1. rhombohedral LaPtAu4 (R3m): r²SCAN field gradient Vzz (Pt) -21.1 ×10²¹ V/m², field gradient's asymmetry (Pt) 0.00
2. monoclinic La6IrP2Se3 (C2/m): r²SCAN+rVV10 field gradient Vzz (Ir) 21.1 ×10²¹ V/m², field gradient's asymmetry (Ir) 0.45, quadrupole coupling size (Ir) 415 MHz, highest NQR line (Ir) 215 MHz
3. Zr3Ir2AuAl3 (P-62m): r²SCAN field gradient Vzz (Ir) 46.1 ×10²¹ V/m², field gradient's asymmetry (Ir) 0.00
4. orthorhombic AgAuTe2 (Immm): r²SCAN+rVV10 field gradient Vzz (Au) 20.7 ×10²¹ V/m², field gradient's asymmetry (Au) 0.31, quadrupole coupling size (Au) 274 MHz, highest NQR line (Au) 139 MHz
5. TaFeRuIr (Pmmm): r²SCAN field gradient Vzz (Ir) 17.5 ×10²¹ V/m², field gradient's asymmetry (Ir) 0.19
6. trigonal NaSrIrCl6 (P-31c): r²SCAN+rVV10 field gradient Vzz (Ir) -0.44 ×10²¹ V/m², field gradient's asymmetry (Ir) 0.00, quadrupole coupling size (Ir) 8.78 MHz, highest NQR line (Ir) 4.39 MHz
7. tetragonal Co2RhIr (P4mm): r²SCAN field gradient Vzz (Rh) 0.08 ×10²¹ V/m², field gradient Vzz (Ir) 4.58 ×10²¹ V/m², field gradient's asymmetry (Ir) 0.00, quadrupole coupling size (Ir) 90.3 MHz, highest NQR line (Ir) 45.2 MHz
8. CaIrGa4 (Cmcm): r²SCAN field gradient Vzz (Ir) 11.5 ×10²¹ V/m², field gradient's asymmetry (Ir) 0.78
9. Sr5InGa2 (I4/mcm): r²SCAN field gradient Vzz (In) -1.10 ×10²¹ V/m², field gradient's asymmetry (In) 0.00, quadrupole coupling size (In) 20.6 MHz, highest NQR line (In) 3.43 MHz
10. trigonal AuNb2Se4 (P3m1): r²SCAN+rVV10 field gradient Vzz (Au) -17.8 ×10²¹ V/m², field gradient's asymmetry (Au) 0.00, quadrupole coupling size (Au) 235 MHz, highest NQR line (Au) 118 MHz
11. orthorhombic Ba2IrO3 (Immm): r²SCAN field gradient Vzz (Ir) -13.3 ×10²¹ V/m², field gradient's asymmetry (Ir) 0.24
12. hexagonal UOs3B2 (P6/mmm): r²SCAN field gradient Vzz (Os) -11.9 ×10²¹ V/m², field gradient's asymmetry (Os) 0.77, quadrupole coupling size (Os) 247 MHz, highest NQR line (Os) 135 MHz, field gradient Vzz (B) -0.02 ×10²¹ V/m²
13. HfTaCo2Ir2Zn2 (P-4m2): r²SCAN field gradient Vzz (Ir) -1.49 ×10²¹ V/m², field gradient's asymmetry (Ir) 0.47, quadrupole coupling size (Ir) 29.4 MHz, highest NQR line (Ir) 15.2 MHz
14. tetragonal Sr2Ni3IrGe4 (P-4m2): r²SCAN field gradient Vzz (Ir) -0.63 ×10²¹ V/m², field gradient's asymmetry (Ir) 0.00
15. tetragonal Ca2IrAgN (P4/mmm): r²SCAN field gradient Vzz (Ir) -51.7 ×10²¹ V/m², field gradient's asymmetry (Ir) 0.00
16. hexagonal Sr3IrN3 (P63/m): r²SCAN field gradient Vzz (Ir) -3.86 ×10²¹ V/m², field gradient's asymmetry (Ir) 0.04
17. Ca2PdAu (P21/m): r²SCAN field gradient Vzz (Au) 16.0 ×10²¹ V/m², field gradient's asymmetry (Au) 0.55
18. tetragonal BaHg2F8 (I422): r²SCAN field gradient Vzz (Hg) 22.6 ×10²¹ V/m², field gradient's asymmetry (Hg) 0.41
19. monoclinic Tl2IrBr2F4 (C2/m): r²SCAN+rVV10 field gradient Vzz (Ir) -35.6 ×10²¹ V/m², field gradient's asymmetry (Ir) 0.15, quadrupole coupling size (Ir) 703 MHz, highest NQR line (Ir) 353 MHz
20. orthorhombic ScMnPdPt (Pmmm): r²SCAN field gradient Vzz (Pt) -13.6 ×10²¹ V/m², field gradient's asymmetry (Pt) 0.11
21. triclinic Pb2AuI7 (P-1): r²SCAN+rVV10 field gradient Vzz (Au) 3.98 ×10²¹ V/m², field gradient's asymmetry (Au) 0.50, quadrupole coupling size (Au) 52.6 MHz, highest NQR line (Au) 27.4 MHz
22. orthorhombic La3OsO7 (Cmcm): r²SCAN field gradient Vzz (Os) 18.6 ×10²¹ V/m², field gradient's asymmetry (Os) 0.12, quadrupole coupling size (Os) 386 MHz, highest NQR line (Os) 193 MHz
23. monoclinic Hg2PaBr4 (C2/m): r²SCAN+rVV10 field gradient Vzz (Hg) 4.47 ×10²¹ V/m², field gradient's asymmetry (Hg) 0.41, quadrupole coupling size (Hg) 41.8 MHz, highest NQR line (Hg) 21.5 MHz
24. Gd3Pt (Pnma): r²SCAN field gradient Vzz (Pt) 29.7 ×10²¹ V/m², field gradient's asymmetry (Pt) 0.42
25. La2Rh4AuSb3 (P-4m2): r²SCAN field gradient Vzz (Au) 6.59 ×10²¹ V/m², field gradient's asymmetry (Au) 0.00
26. orthorhombic Sc5Ir2Sn4 (Pbam): r²SCAN field gradient Vzz (Ir) 26.4 ×10²¹ V/m², field gradient's asymmetry (Ir) 0.17, quadrupole coupling size (Ir) 522 MHz, highest NQR line (Ir) 262 MHz
27. orthorhombic Sr2NiPt (Amm2): r²SCAN field gradient Vzz (Pt) 13.2 ×10²¹ V/m², field gradient's asymmetry (Pt) 0.65
28. monoclinic AgAuSn2Te4 (P2/m): r²SCAN+rVV10 field gradient Vzz (Au) 1.97 ×10²¹ V/m², field gradient's asymmetry (Au) 0.35, quadrupole coupling size (Au) 26.0 MHz, highest NQR line (Au) 13.3 MHz
29. monoclinic Li3Ni2OsO6 (C2/m): r²SCAN+U field gradient Vzz (Os) -3.81 ×10²¹ V/m², field gradient's asymmetry (Os) 0.88
30. rhombohedral Rb2Cu3AcF12 (R-3m): r²SCAN field gradient Vzz (Rb) 0.03 ×10²¹ V/m²
31. orthorhombic Li2Au (Pnma): r²SCAN field gradient Vzz (Au) -10.2 ×10²¹ V/m², field gradient's asymmetry (Au) 0.99, quadrupole coupling size (Au) 135 MHz, highest NQR line (Au) 77.8 MHz
32. NaSr3IrO6 (R-3c): r²SCAN field gradient Vzz (Ir) 23.6 ×10²¹ V/m², field gradient's asymmetry (Ir) 0.13, quadrupole coupling size (Ir) 465 MHz, highest NQR line (Ir) 233 MHz